Task: estimate the r²SCAN+D3(BJ) result for In4Se3S in R3m, no. 160 (under 1 GPa pressure).
Answer: lowest optical phonon frequency at Γ (imaginary shown as negative) 22.80 cm^-1

Q: What does DFT (PBEsol) give for Zr3AlC2N2 in P3m1, no. 156 (fixed Nb3AlC2N2 cell)?
A: The average nearest-neighbor distance ⟨d_NN⟩ is 1.994 Å and the mean distance between the zirconium site and the 4 closest atoms is 2.076 Å.

Task: estimate the PET-OMAD-S (machine-learned potential) result for cadmium(II) selenide in C2/m, no. 12.
Answer: max. Γ phonon freq. (computed cell) 156.6 cm^-1

Task: estimate the r²SCAN+D3(BJ) result for SeIBr in P1.
Answer: computed band gap 0.98 eV

Q: What does rev-vdW-DF2 give for NbMo2Al in Ama2, no. 40?
A: The density of states within about 0.2 eV of the Fermi energy is 0.698 states/eV per atom.

Task: estimate the r²SCAN+rVV10 result for FeC2N2SeS in Cm (remark: not the ground state).
Answer: density 3.007 g/cm³, average nearest-neighbor distance ⟨d_NN⟩ 1.442 Å, a 10.66 Å, b 3.763 Å, cell length c 6.155 Å and conventional unit-cell parameter β 101.9 degrees

Q: What does DFT (r2SCAN) give for EuCo2P2 in I4/mmm, no. 139 (remark: doubtful: it relaxed to a cell whose proportions differ from the given one's by over 8%)?
A: The total magnetic moment per atom is 1.64 μB/atom.

Task: estimate the DFT (r2SCAN) result for RbPtO6Cl in P312 (+1% uniaxial strain along [0001]) (remark: without LO-TO splitting).
Answer: highest-frequency Γ mode without LO–TO splitting 749 cm^-1

Q: What does DFT (r2SCAN) give for Zr3PdZn2 in P4mm?
A: The a is 3.364 Å, the cell length c is 9.872 Å, the density is 7.592 g/cm³ and the average nearest-neighbor distance ⟨d_NN⟩ is 2.830 Å.

Q: What does DFT (r2SCAN) give for Mg2Cd2Zn2Se5S in C2, no. 5 (remark: without LO-TO splitting)?
A: The highest-frequency Γ mode without LO–TO splitting is 331 cm^-1.

Q: What does SOGGA give for LaMnSi2 in Cmcm, no. 63?
A: The density of states within about 0.2 eV of the Fermi energy is 0.418 states/eV per atom, the spin polarization near the Fermi level is -19.10 % and the maximum atom-resolved spin moment is 1.874 Bohr magnetons.
Experiment gives LaMnSi2 (Cmcm) an ordered moment of 2.07 μB (TbFeSi2 type, for Mn, neutron diffraction).

Q: What does r²SCAN+rVV10 give for W3MoSe4Te4 in Pmm2 (remark: doubtful)?
A: The average electron effective mass is 0.71 m0.

Q: What does r²SCAN+D3(BJ) give for In2Ga2S3Se in P3m1, no. 156 (under 3 GPa pressure) (remark: without LO-TO splitting)?
A: The highest-frequency Γ mode without LO–TO splitting is 348 cm^-1.

Task: estimate the PET-OMAD-S (machine-learned potential) result for Cd3Hg2STe4 in Imm2, no. 44 (remark: without LO-TO splitting).
Answer: highest-frequency Γ mode without LO–TO splitting 230 cm^-1

Task: estimate the MN15 result for CaBi2HfO6 in R3 (-1.2% biaxial strain in the (0001) plane).
Answer: computed minimum direct band gap 6.050 eV, E_strain 3.079 meV/atom and ⟨σ_∥⟩ (tension positive) -2.807 GPa

Q: What does MS-PBEl give for IrGe2 in Fm-3m?
A: The atomic volume is 17.2 Å³ per atom.

Task: estimate the PET-MAD-S 1.6 (machine-learned potential) result for CdAl4As4S in R3m, no. 160 (+1.5% biaxial strain parallel to (0001)).
Answer: mean phonon thermal conductivity κ_ph at a temperature of 300 K 19.25 W/m-K, lattice thermal conductivity κ_⊥ (normal to c) at 300 K 25.15 W/m-K and average κ_L at 300 K (isotopically pure) 19.51 W/m-K

Task: estimate the QSGW result for KLiS in P-6m2, no. 187.
Answer: computed band gap 5.10 eV

Task: estimate the AM05 result for AgLaZnIn2 in I4mm, no. 107 (fixed MgLaZnIn2 cell).
Answer: density of states within about 0.2 eV of the Fermi energy 0.533 states/eV per atom

Task: estimate the PET-OMAD-S (machine-learned potential) result for CdZn2S2Se in R3m, no. 160.
Answer: lowest optical phonon frequency at Γ (imaginary shown as negative) 40.33 cm^-1

Q: What does DFT (PBEsol) give for HfMnAu4 in P4/mmm, no. 123 (under 4 GPa pressure)?
A: The atomic volume is 16.7 Å³ per atom.

Q: What does DFT (LDA) give for In4GaPAs4 in R3m, no. 160 (+1.5% biaxial strain parallel to (0001))?
A: The computed band gap is 0.00 eV.

Q: What does hybrid DFT (HSE06) give for ZrCoNiSi2 in I-4m2, no. 119 (remark: without LO-TO splitting)?
A: The highest-frequency Γ mode without LO–TO splitting is 489 cm^-1.

Task: estimate the evGW@r²SCAN result for LaSc2InN4 in I4/mmm.
Answer: computed minimum direct band gap 1.218 eV

Q: What does rVV10 give for ZrSn2S3Se3 in P3m1, no. 156 (uniaxial strain ε = +1.5% along [11-20]) (remark: without LO-TO splitting)?
A: The highest-frequency Γ mode without LO–TO splitting is 303 cm^-1.

Q: What does DFT (r2SCAN) give for Al5P4Sb in Cm, no. 8 (fixed Ga5P4Sb cell)?
A: The lowest optical phonon frequency at Γ (imaginary shown as negative) is 76.37 cm^-1.

Q: What does DFT (r2SCAN) give for Ga4AlAs5 in I-4, no. 82?
A: The heat of formation is -0.49 eV atom⁻¹.

Q: What does DFT (PBEsol) give for W2TaMo3 in P4mm, no. 99 (remark: without LO-TO splitting)?
A: The highest-frequency Γ mode without LO–TO splitting is 267 cm^-1.

Task: estimate the HISS result for RuRh in P-6m2, no. 187.
Answer: density of states within about 0.2 eV of the Fermi energy 0.763 states/eV per atom and Fermi velocity averaged over the Fermi surface 6.394 10⁵ m/s

Task: estimate the hybrid DFT (HSE06) result for ScGaAl2N4 in P3m1.
Answer: computed minimum direct band gap 4.297 eV

Task: estimate the DFT (PBEsol) result for BaSrScNbO6 in Cm, no. 8 (+1% biaxial strain parallel to (001)).
Answer: atomic volume 13.5 Å³ per atom

Q: What does hybrid DFT (HSE06) give for KAgF2 in P63/mmc, no. 194?
A: The computed band gap is 3.57 eV.